Computed values

formula & symmetry & case & method & remark & result \\
\hline
intermetallic TaCo & Pm-3m & - & MACE-MPA-0 (machine-learned potential) & not the ground state; without LO-TO splitting & maximum zone-center phonon frequency (no LO-TO splitting) 129 cm^-1 \\
RbAgAsCl6 & C2 & on the lattice of KAgAsCl6 & SevenNet-l3i5 (machine-learned potential) & without LO-TO splitting & maximum zone-center phonon frequency (no LO-TO splitting) 253 cm^-1 \\
Br6HOs & C2/m & at 4 GPa & TASK & - & calculated bandgap 0.67 eV \\
AlBN2 & Pmn21 & (001) biaxial strain, ε = -1.5% & DD-PBE0 & - & calculated min. direct gap 6.675 eV \\
intermetallic Rh5Zn & Cmmm & - & r2SCAN & - & cell volume per atom 13.7 Å3/atom \\
Cs2HgPbCl6 & Fm-3m & - & HSE06 & - & calculated min. direct gap 3.147 eV \\
LaRh2Pd4 & I4/mmm & - & HSE06 & - & elastic stiffness constant C33 258.8 GPa; elastic stiffness constant C44 55.63 GPa; Poisson's ratio (Hill) 0.361; longitudinal wave speed cL in a polycrystal 4.522 km/s; transverse wave speed cT in a polycrystalline solid 2.111 km/s; Debye temperature from elastic constants 275.4 K \\
ordered In0.75Al0.25As & Pmm2 & - & SCAN+rVV10 & - & cell volume per atom 26.5 Å3/atom \\
Sc2HfN & Immm & +1.2% biaxial strain in the (001) plane & PET-OMat-S (machine-learned potential) & - & cell volume per atom 18.3 Å3/atom \\
La3O4I & P4/mmm & - & SG4 & - & cell volume per atom 20.2 Å3/atom \\
intermetallic TaPd2 & Cmcm & - & PBEsol+SOC & - & density of states within about 0.4 eV of the Fermi energy 0.589 states/eV per atom \\
calcium rhodium gold nitride Ca2RhAuN & P4/mmm & - & r²SCAN+D3(BJ)-ATM & - & cell volume per atom 18.7 Å3/atom \\